Computed values

reaction Al(acac)(CH3)2* → Al(acac)(CH3)* + CH3* on Mo(111), acac: acetylacetonate by rev-vdW-DF2 (remark: this method missed its lab check) => activation barrier relative to the adsorbed reactant 0.57 eV, transition-state energy relative to the gas-phase reactant -2.47 eV
elementary step CH3C(CH2)OH* + * → CH3C(CH)OH* + H* on Rh(211) by r2SCAN+rVV10//rev-vdW-DF2 (remark: the same calculation in rev-vdW-DF2 missed its lab check; the slab's lower magnetic state isn't used) => activation barrier relative to the adsorbed reactant 0.47 eV, transition-state energy relative to the gas-phase reactant -1.62 eV
elementary step H2O* → OH* + H* at the Al/Ir-terminated (110) surface of IrAl by optB88-vdW//rev-vdW-DF2 (remark: the same calculation in rev-vdW-DF2 missed its lab check) => activation barrier relative to the adsorbed reactant 0.48 eV, transition-state energy relative to the gas-phase reactant -0.14 eV
*MoOBr4 → *MoOBr3 + *Br on t-MoSi2(112) (tetragonal phase, Si-terminated) by rev-vdW-DF2 (remark: this method missed its lab check; the surface itself rearranges; further bonds break past the saddle) => activation barrier relative to the adsorbed reactant 0.10 eV
breakdown of CH2C already adsorbed on Si-terminated Mo3Si(110) into CH2* and adsorbed C by RPBE//rev-vdW-DF2 => activation barrier relative to the adsorbed reactant 1.85 eV
the reaction CHC* → CH* + C* on Ru(10-15) by RPBE//rev-vdW-DF2 => activation barrier relative to the adsorbed reactant 1.32 eV
reaction Co(Me-amd)* → Co(CH3NC(CH2)NCH3)* + H* on Si-terminated CoSi2(111), Me-amd: N,N'-dimethylacetamidinate by rev-vdW-DF2 (remark: this method missed its lab check) => activation barrier relative to the adsorbed reactant 1.57 eV
conversion of Ta(NH)Br3* to Ta(HBr)NBr2* on N-terminated ε-TaN(10-11) by r2SCAN+rVV10//rev-vdW-DF2 (remark: the same calculation in rev-vdW-DF2 missed its lab check; only an estimate, as no saddle converged) => activation barrier relative to the adsorbed reactant 2.27 eV
surface step AlH2(N(CH3)3)* → AlH(N(CH3)3)* + H* on the Al-terminated Al3Ti(110) surface by r2SCAN+rVV10//rev-vdW-DF2 (remark: the same calculation in rev-vdW-DF2 missed its lab check) => activation barrier relative to the adsorbed reactant 0.48 eV
SiHN(CH3)2* fragmentation step giving N(CH3)2* + SiH* on an W(110) slab by optB88-vdW//rev-vdW-DF2 (remark: the same calculation in rev-vdW-DF2 missed its lab check) => activation barrier relative to the adsorbed reactant 0.28 eV
*CH2CCHCCH2 → *CH2CCHCCH + *H on RuAl(100) (Al-terminated) by optB88-vdW//rev-vdW-DF2 (remark: the same calculation in rev-vdW-DF2 missed its lab check) => activation barrier relative to the adsorbed reactant 1.16 eV
breakup of surface-bound SiH2OCH(CH3)2 into surface-bound SiHOCH(CH3)2 and H fragments on (021)-oriented, Si-terminated C49 TiSi2 (crystal axes chosen so that a < c < b) by r2SCAN+rVV10//rev-vdW-DF2 (remark: the same calculation in rev-vdW-DF2 missed its lab check) => activation barrier relative to the adsorbed reactant 0.55 eV
*CH2NH → *CHNH + *H on TaSi2(10-12) (Si-terminated) by rev-vdW-DF2 (remark: this method missed its lab check; the surface itself rearranges) => activation barrier relative to the adsorbed reactant 0.82 eV
N(CH3)2 group transfer from adsorbed Al(N(CH3)2)(CH3O) to the Al-terminated Al3Ta(110) surface leaving adsorbed Al(CH3O) by rev-vdW-DF2 (remark: this method missed its lab check) => activation barrier relative to the adsorbed reactant 1.05 eV
reaction IrF* → Ir* + F* on Ir(111) precovered with 3.9 CO per nm², 1.03 nm² cell by r2SCAN+rVV10//rev-vdW-DF2 (remark: the same calculation in rev-vdW-DF2 missed its lab check on clean surfaces' barriers; the top lies below the separated reactants or products) => activation barrier relative to the adsorbed reactant 1.27 eV, Ea of the reverse step, with the products adsorbed apart as the reference -0.15 eV, change in transition-state energy from the clean surface, with both energies relative to the gas 0.24 eV
reaction Mo((CH3)3CN)(N(CH3)2)* → Mo(N(CH3)2)* + (CH3)3CN* on Mo/N-terminated β-Mo2N(001) by rev-vdW-DF2 (remark: this method missed its lab check; the program warned about an electronic state; a much lower path may exist; an earlier saddle may be higher) => activation barrier relative to the adsorbed reactant 1.61 eV
the reaction CHOH* → COH* + H* on Pt(111) by optB88-vdW//rev-vdW-DF2 (remark: the same calculation in rev-vdW-DF2 missed its lab check) => activation barrier relative to the adsorbed reactant 0.60 eV
reaction MeCpH* → (MeCp)* + H* on Al/Sc-terminated Al3Sc(111), MeCpH: 1-methylcyclopentadiene by rev-vdW-DF2 (remark: this method missed its lab check) => activation barrier relative to the adsorbed reactant 0.28 eV, transition-state energy relative to the gas-phase reactant -0.97 eV
surface reaction CHC_ads → CH_ads + C_ads over Ni(111) by optB88-vdW//rev-vdW-DF2 (remark: the same calculation in rev-vdW-DF2 missed its lab check) => activation barrier relative to the adsorbed reactant 1.31 eV
elementary step Ti(C6H6)(NH3)* → Ti(C6H6)(NH2)* + H* at the N/Ti-terminated (100) surface of TiN by optB88-vdW//rev-vdW-DF2 (remark: the same calculation in rev-vdW-DF2 missed its lab check) => activation barrier relative to the adsorbed reactant 0.41 eV
breakup of surface-bound CH2CCHC(CH2)OH into an adsorbed CH2CCHC(CH2)O fragment and one hydrogen adatom on the scandium/silicon-terminated (010) face of ScSi (c the shortest axis, b the longest) by optB88-vdW//rev-vdW-DF2 (remark: the same calculation in rev-vdW-DF2 missed its lab check) => activation barrier relative to the adsorbed reactant 0.44 eV, transition-state energy relative to the gas-phase reactant -2.66 eV
elementary step CH2CHN* → CHCHN* + H* at the Al/Ni-terminated (110) surface of NiAl by r2SCAN+rVV10//rev-vdW-DF2 (remark: the same calculation in rev-vdW-DF2 missed its lab check) => activation barrier relative to the adsorbed reactant 0.67 eV
reaction cyclo[CH2CH2CH2CH2CH]* → cyclo[CH2CH2CH2CHCH]* + H* on Ni/Si-terminated NiSi(010) (axes b < a < c) by rev-vdW-DF2 (remark: this method missed its lab check) => activation barrier relative to the adsorbed reactant 1.03 eV
reaction AlH2(N(CH3)2)* → AlH(N(CH3)2)* + H* on Al-terminated γ-TiAl(110) by rev-vdW-DF2 (remark: this method missed its lab check; the saddle is mainly another motion than the bond's breaking) => activation barrier relative to the adsorbed reactant 0.12 eV, transition-state energy relative to the gas-phase reactant -2.15 eV
reaction Cu(hfac)* → Cu(CF3C(O)CC(CF3)O)* + H* on Cu(111), hfac: hexafluoroacetylacetonate by optB88-vdW//rev-vdW-DF2 (remark: the same calculation in rev-vdW-DF2 missed its lab check) => activation barrier relative to the adsorbed reactant 2.56 eV
dissociation step *Al(CH3)Cl → *AlCl + *CH3 on the (110) facet of CoAl terminated by both Al and Co by rev-vdW-DF2 (remark: this method missed its lab check) => activation barrier relative to the adsorbed reactant 0.31 eV